Within ωB97M-V//ωB97X-D3(BJ), the gas-phase dissociation 4-NCC6H4NH2⁺ → C7H4N⁺ (SMILES N#Cc1cc[c]cc1) + NH2 (parent molecule: 4-aminobenzonitrile) (remark: not checked against measurements) is found to have a dissociation energy at 0 K of 5.19 eV.
a shorted FeCAP made of (111)-oriented Pca21 Hf0.5Zr0.5O2 and Ru(0001) electrodes (6 cation planes thick, ordered alloy, hcp Ru strained to fit the film, abrupt single-domain model, polarization counted from cubic fluorite, with 1/2 F added for each outermost cation at its top interface) was studied in LDA on r2SCAN+rVV10 geometries (remark: not checked against measurements; such voltages were far off in lab checks, mostly with the wrong sign), where its V_built-in (top-electrode minus bottom-electrode electron barrier, zero electric displacement) equals -0.02 V.
Within ωB97M-V/SMD//B3LYP-D4, the intermediate of the aqueous Si(NH2)3-NHCH3 + HF2⁻ reaction (Si–N cleavage, SiCN cluster model) (3 further explicit waters, etchant at 1 mol/L, associative path; at this point: adduct) is found to have a Si-N Wiberg bond order (bond to the leaving group) of 0.40, an IAO atomic charge at the Si centre of 1.76 e, a q_IAO(leaving N) of -0.63 e and a Wiberg bond index of the newly formed Si–F bond of 0.48.
the reaction cyclo[CCCH2CH2CH(O)CHCH2CH2]* + O* → cyclo[CCCH2CH2CCH(O)CH2CH2]* + OH* on Ir(211) was studied in harmonic transition-state theory on RPBE//rev-vdW-DF2 (remark: a lower path, on which other bonds change too, may exist; a much lower path may exist), where its log10 of the site-normalized forward rate constant in s⁻¹ at unit coverages, 200 °C equals -11.5, its log10 of the site-normalized forward rate constant in s⁻¹ at unit coverages, 300 °C equals -7.2, its log10 of the site-normalized forward rate constant in s⁻¹ at unit coverages, 400 °C equals -4.1 and its 300 °C reverse rate constant per site at unit coverages, log10(k/s⁻¹) equals -1.1.
Within r2SCAN ΔSCF, an O atom (neighbours Ga at 1.83 Å (which has 4 O), Ga at 1.84 Å (4 O), In at 2.32 Å (5 O); 2.65 Å from the defect) at interstitial H (charge -1; as H on metal; nearest metals Zn at 1.7 Å, In at 1.9 Å, Zn at 3.2 Å, Ga at 3.3 Å and Ga at 3.3 Å) in non-crystalline In–Ga–Zn oxide with [In]:[Ga]:[Zn] = 1:1:2 (remark: not checked against measurements; a learned potential made the glass; usually not the lowest form at this charge; without the cell's charged background, about 0.2 eV higher per unit of positive charge) is found to have an oxygen 1s core-level binding energy minus its mean value in the film without defects of 0.17 eV.
Within ωB97M(2)//PBE0-D3(BJ), the gas-phase reaction RhCp(C4H6) → Rh(C4H6) + Cp (C4H6: butadiene) (remark: not checked against measurements; far from the other functionals) is found to have a bond dissociation energy at 298 K (as an enthalpy) of 477.8 kJ mol⁻¹.
An indium-on-aluminum substitution (In_Al) in wurtzite AlN (P63mc) was studied in DD-RSH-CAM, where its minimum In–N interatomic distance in charge state 0 equals 2.09 Å, its In displacement from the ideal lattice site, charge state 0 equals 0.01 Å, its minimum In–N interatomic distance in charge state -2 equals 2.21 Å and its In displacement from the ideal lattice site, charge state -2 equals 0.08 Å.
Within PBE0-D3(BJ)//ωB97X-D3(BJ), the gas-phase ion-pair formation e⁻ + InCl(OMe) → In(OMe)⁺ + Cl⁻ + e⁻ (remark: not checked against measurements) is found to have an Eth (thermochemical, 0 K) of 6.72 eV.
Within r²SCAN, an O atom (bonded to 4 In; 3.16 Å from the defect) at an O vacancy holding one H (charge +1; as H on metal; the missing O was bonded to 4 In; nearest metals In at 2.2 Å, In at 2.2 Å, In at 2.4 Å, In at 2.6 Å and In at 3.6 Å) in amorphous In2O3 (remark: such values missed their lab check; a learned potential made the glass; includes a lasting rearrangement of the glass) is found to have a nuclear quadrupole coupling constant C_Q of ¹⁷O of -2.12 MHz and an asymmetry ηQ of the quadrupole coupling tensor of 0.34.
the reaction cyclo[C(CCH)CHCH(O)CHCH]* → cyclo[C(CC)CHCH(O)CHCH]* + H* on Ru(10-11) was studied in optB88-vdW//rev-vdW-DF2 (remark: the same calculation in rev-vdW-DF2 missed its lab check), where its ETS − EIS, with the adsorbed reactant as initial state equals 0.76 eV.
Within HSE06, O vacancy with added Cl near the amorphous HfO2/amorphous In2O3 interface (0.6 Å deep in a-In2O3, measured from interface 1) (remark: one site in one model; a lower structure may be missing; not checked against measurements) is found to have a Cl binding energy with EF at the valence band edge of a-In2O3 (free-atom reference, positive = bound) of 0.41 eV, a binding energy Eb referenced to an isolated Cl atom, positive for a bound state, for the Fermi level at the middle of the amorphous In2O3 band gap of 1.42 eV and a binding energy Eb referenced to an isolated Cl atom, positive for a bound state, for the Fermi level at the conduction band minimum of amorphous In2O3 of 2.44 eV.
an intermediate of the gas-phase protolysis Mo(CH2CHCH2)Cp(CO)2 + HCl → MoCpCl(CO)2 + CH3CHCH2 (singlet state, with the old Mo-C and the new H-C as its only reacting bonds) was studied in ωB97X-D3(BJ), where its d(H–C) for the bond formed by the reaction equals 1.19 Å and its Mayer bond index of the H-C bond that the reaction creates equals 0.66.
the reaction CNH2* → NH2* + C* on Si-terminated HfSi(210) (axes b < c < a) was studied in r2SCAN+rVV10//rev-vdW-DF2 (remark: the same calculation in rev-vdW-DF2 missed its lab check), where its ETS − EIS, with the adsorbed reactant as initial state equals 1.61 eV.
Within transition-state theory on HSE06-D3(BJ)//r2SCAN+rVV10, the reaction O-H* + AsH3 → O-AsH2* + H2 on amorphous Si2N2O with 1.7 NH2, 3.4 OH and 3.4 NH per nm² (1.18 nm² cell, gas at 10 Pa) (remark: r2SCAN+rVV10 missed its lab check on sticking probabilities; its edge-sharing tetrahedra may be unusually reactive; one patch of a glass that a learned potential made; the slab has a lower form; with estimated vibrations) is found to have a log10 of the net rate per site in s⁻¹ at 150 °C, ignoring competing reactions of -24.9, a log10 of the net rate per site in s⁻¹ at 250 °C, ignoring competing reactions of -19.9, a log10 of the net rate per site in s⁻¹ at 350 °C, ignoring competing reactions of -16.6 and a log10 of the net rate per site in s⁻¹ at 450 °C, ignoring competing reactions of -14.1.
Within rev-vdW-DF2, the surface reaction H2O(ads) + O(ads) → 2 OH(ads) on Ni/Si-terminated NiSi(111) is found to have a length of the breaking O-H bond in the transition state of 1.14 Å, a H–O distance in the transition state, forming bond of 1.34 Å, a modulus of the imaginary harmonic frequency of the transition structure on a rigid slab of 367 cm⁻¹ and a q_Bader(ads) at the TS of -1.66 e.
Within ωB97M-V//ωB97X-D3(BJ), AlOF2⁺ → O⁺ + AlF2 in the gas phase (remark: not checked against measurements; unsure, as CCSD(T) disagrees) is found to have a dissociation energy at 0 K of 6.39 eV.
Within PBEsol on rescaled r2SCAN geometries, an isolated 1.17 nm thick (110) slab of Ta (Im-3m) (slab of 5 atomic layers, ordered Cl adlayer (6.5 atoms/nm²) on the top surface, 300 K, transport along [001]) (remark: not checked against measurements) is found to have a width-normalised Sharvin conductance GSh/W of 21.7 G₀/nm, a Sharvin conductance per unit area of 1.45 ×10¹⁵ S/m², a Sharvin conductance per unit area relative to the bulk value of 0.782, a σ/σ_bulk (same constant τ) of 0.650 and a ballistic conductance normalised by that of the bare film for the same transport direction of 0.863.
An oxygen-site vacancy complexed with a silicon-on-aluminum substitution (V_O–Si_Al) in alpha-Al2O3 (charge -2, spin 1/2, about C1 symmetry, nucleus: Al with 5 O at 1.88 to 2.06 Å, 2.29 Å from the atom with the most spin) was studied in HSE06 (remark: the isotropic part lacks core polarization), where its smallest-magnitude principal value of the ²⁷Al hyperfine tensor equals 18.5 MHz, its intermediate-magnitude principal value of the ²⁷Al hyperfine tensor equals 20.3 MHz and its largest-magnitude principal value of the ²⁷Al hyperfine tensor equals 30.5 MHz.
the reaction Zn(iPr-amd)(C2H5)* → Zn(C2H5)* + iPr-amd* on Cu(111) (iPr-amd: N,N'-diisopropylacetamidinate) was studied in rev-vdW-DF2 (remark: this method missed its lab check; the top lies below the separated reactants or products), where its ETS − EIS, with the adsorbed reactant as initial state equals -0.05 eV and its TS energy vs. gas-phase reactant equals -1.53 eV.
Within RPBE ΔSCF on r2SCAN+rVV10 geometries, a C atom (in C4F6; bonded to 2 F and 2 C; one of 2 alike) of reacted octafluorocyclobutane (split into C4F6 (on Ta) and 2 × F (on Ta)) on clean, distorted cubic TaN(100) surface (adsorbed at a surface density of 0.65 × 10¹⁴ per cm²) (remark: its lab check passed, but had no case like this; the thin slab distorts; the surface is metastable, as it has a lower form; the slab is probably too thin, so it may be 0.4 eV off; other products may be lower) is found to have a BE(C 1s) relative to the Fermi edge with single-line experimental calibration of 290.63 eV.
Within scalar-relativistic ωB97M-V, the N–Sc pair (neutral atoms, isolated) (lowest state found, E(AB) − E(A) − E(B)) (remark: not checked against measurements; the basis may hold a barely bound electron too tightly) is found to have a pair potential V(r) at r = 0.5 Å of 387.2 eV.
the W_Co defect 0.7 Å beneath the Si-terminated (111) surface of CoSi2 was studied in BEEF-vdW on rescaled rev-vdW-DF2 geometries (remark: the same calculation in rev-vdW-DF2 missed its lab check on pure metals; the thin clean slab is slightly more stable with its upper planes slid), where its E_sub (W from W(s), Co to FM Co(s)) equals 1.93 eV and its segregation energy relative to the equivalent site 3.8 Å below the surface (negative if this site is favored) equals -0.54 eV.
the gas-phase dissociation CF3SO3H → SO2(OH) + CF3 (parent molecule: trifluoromethanesulfonic acid) was studied in PBE0-D3(BJ)//ωB97X-D3(BJ) (remark: not checked against measurements), where its energy required to break the bond at T = 0 K equals 2.72 eV.
Within HSE06 + Boltzmann transport with a constant mean free path, the scandium iridium boride ScIr3B4 (P63/m) (r2SCAN-optimized geometry) (remark: the same calculation in r2SCAN missed its lab check) is found to have an apparent carrier density 1/(e·abs(⟨RH⟩)) at 295 K of 0.198 ×10²² cm⁻³ and a μH(295 K) per nm of mean free path of 5.18 cm2/V·s.
Within LAK + Boltzmann transport with a constant mean free path, the barium nickel silicide Ba2NiSi3 (P-62m) (r2SCAN-optimized geometry) (remark: not checked against measurements) is found to have an orbital MR (B ⊥ I, Bλ = 100 T nm, three-axis average) of 2.6 %, an orbital MR (B ⊥ I, Bλ = 1000 T nm, three-axis average) of 100 %, a longitudinal orbital magnetoresistance Δρ/ρ at Bℓ = 100 T nm, averaged over three axes of 1.1 % and a longitudinal orbital magnetoresistance Δρ/ρ at Bℓ = 1000 T nm, averaged over three axes of 31 %.
dissociation of adsorbed Al(C2H5)I into Al(C2H5)* and I* on Al-terminated Al3Ti(110) was studied in harmonic transition-state theory on rev-vdW-DF2 (remark: this method missed its lab check on barriers), where its log10 k_fwd (s⁻¹) at 200 °C equals 11.8, its log10 k_fwd (s⁻¹) at 300 °C equals 11.9, its log10 k_fwd (s⁻¹) at 400 °C equals 12.0 and its 300 °C reverse rate constant per site at unit coverages, log10(k/s⁻¹) equals 12.6.
the O-site N dopant in a-InGaZnO4 (270 K/ps quench) (mean over 4 sites with 2 In + 1 Ga + 1 Zn around the defect's anion, Fermi level at the conduction band minimum, against ½N2 and ½O2) was studied in HSE06 (remark: a learned potential made the glass; not checked against measurements, and a related check on crystals missed), where its E^f (q = -1) equals 3.93 eV.
Within scalar-relativistic r2SCAN, the B–Ge pair (neutral atoms, isolated) (lowest state identified, spin-unrestricted SCF) (remark: spin-contaminated, so the true ground state's may differ) is found to have a number of unpaired electrons (nα − nβ) at r = 1.5 Å of 1.
Within optB88-vdW//rev-vdW-DF2, the H-transfer step from adsorbed CF3CHO to the Rh(211) surface, CF3CHO* → CF3CO* + H* (remark: the same calculation in rev-vdW-DF2 missed its lab check) is found to have an ETS − EIS, with the adsorbed reactant as initial state of 0.36 eV and a TS energy vs. gas-phase reactant of -1.26 eV.
An H atom (of a hydroxyl; nearest O at 0.967 and 2.56 Å; its O has In at 2.17 Å (which has 6 O), In at 2.25 Å (6 O), In at 2.29 Å (6 O)) at interstitial H (charge +1; as a hydroxyl; nearest metals In at 2.7 Å, In at 2.7 Å, In at 2.8 Å, In at 3.2 Å and Ga at 3.4 Å) in non-crystalline In–Ga–Zn oxide with [In]:[Ga]:[Zn] = 2:1:1 was studied in r²SCAN (remark: such values missed their lab check, which had only other elements; a learned potential made the glass), where its ²H NMR quadrupolar coupling parameter C_Q equals 0.299 MHz and its asymmetry ηQ of the quadrupole coupling tensor equals 0.02.
Within ωB97M-V//ωB97X-D3(BJ), the gas-phase oxidative addition Ru(C2H5)Cp(CO) + H2O → RuH(C2H5)Cp(OH)(CO) (remark: this method missed its lab check on transition metals' reaction enthalpies; a species has a lower, rearranged form) is found to have an enthalpy change of the reaction at 298 K of 70.9 kJ mol⁻¹, a ΔGr at 1 bar and 100 °C of 126.4 kJ mol⁻¹, a ΔGr at 1 bar and 200 °C of 141.4 kJ mol⁻¹, a ΔGr at 1 bar and 300 °C of 156.2 kJ mol⁻¹ and a ΔGr at 1 bar and 400 °C of 170.9 kJ mol⁻¹.
the aqueous cleavage of the Si-Cl bond of Si(OH)3-Cl by water (3 further explicit waters, in pure water, associative path) was studied in ωB97M-V/SMD//B3LYP-D4 (remark: this method missed its lab check), where its gas-phase electronic contribution to ΔG‡ at 25 °C equals -0.1 kJ mol⁻¹, its continuum solvation contribution to the Gibbs energy of activation at 25 °C equals -17.3 kJ mol⁻¹, its contribution of the zero-point energy change to the free energy of activation at 25 °C equals 11.3 kJ mol⁻¹, its thermal enthalpy contribution to ΔG‡ at 25 °C equals -1.9 kJ mol⁻¹ and its entropic component of the activation free energy (−TΔS, 25 °C) equals 47.2 kJ mol⁻¹.